Calculated properties

## triclinic Mg3Fe4V6O24 (P-1)
r2SCAN+U shifted to the HSE06 gap results
refractive index at long wavelengths: 2.09
electronic permittivity: 4.38
refractive index at 589 nm: 2.18
birefringence at long wavelengths: 0.063
birefringence at 589 nm: 0.070
Abbe number: 17

## rhombohedral Y2RhZn16 (R3m)
r2SCAN results
reflectance (450 nm): 59 %
reflectance (550 nm): 56 %
reflectance (633 nm): 59 %
reflectance (650 nm): 60 %